* Mg3ZnSe2Te2 in C2: HSE06 (remark: doubtful: it includes the strain energy of another functional's geometry) E_mix (ref. Zn₂SeTe and Mg₂SeTe, both I4̄2d) 7.152 meV/atom